Simulation summary

| crystal | symmetry | functional | remark | net spin moment [μB per atom] |
|---|---|---|---|---|
| Nb5Re3 | Im-3m | DFT-r2SCAN | - | 0.00 |
| K2Li2BaNiAs2S2 | Pmma | r2SCANh | - | 0.00 |
| Cs3Na2Ti8O18 | Pm | DFT-r2SCAN | the magnetic order is undecided | 0.00 |
| TmTi31C32 | Cm | DFT-r2SCAN | 4f moments left out | 0.00 |
| MgNiAl6Nb2V6O32 | R3 | r2SCAN+rVV10 | - | 0.00 |
| AgCu2NbTe4 | P-42m | r2SCAN+rVV10 | - | 0.00 |
| CdInSbTe | R3m | HSE06+D3 | - | 0.00 |
| Ni2Pt3 | R-3m | DFT-r2SCAN | - | 0.00 |
| Cs2Ta3ReO12 | P4_332 | DFT-r2SCAN | - | 0.00 |
| Ca3GdPd11AuO16 | Cm | DFT-r2SCAN | the magnetic order is undecided | 0.22 |
| Ni3Ga4Si3 | Im-3m | DFT-r2SCAN | - | 0.00 |
| Zr5Ge3O | P6_3/mcm | DFT-PBEsol | - | 0.00 |
| Ir4Ge3Sb6Se3 | R-3 | r2SCAN+rVV10 | - | 0.00 |
| La32Sn23 | I-4 | DFT-r2SCAN | - | 0.00 |
| Ti2CdN | R-3m | DFT-r2SCAN | the magnetic order is undecided | 0.07 |
| strontium fluorotitanate (SrTiF6) | Fm-3m | DFT-r2SCAN | - | 0.00 |
| PaRu2Ge2 | I4/mmm | DFT-r2SCAN | - | 0.16 |
| TaV3Te2 | C2/m | DFT-PBEsol | - | 0.00 |
| BiRhO3 | R-3 | HSE06+D3 | - | 0.00 |
| Fe3GaSe2 | P6_3/mmc | DFT-r2SCAN | the magnetic order is undecided | 1.40 |
| PbHf4Zr3O16 | P1 | DFT-r2SCAN | - | 0.00 |
| LaZrTaO6 | Pna2_1 | DFT-r2SCAN | - | 0.00 |
| hexagonal strontium nickelate | - | r2SCAN+U | - | 0.00 |
| Sr4Nd4Ga3AlO16 | C2 | DFT-r2SCAN | 4f moments left out | 0.00 |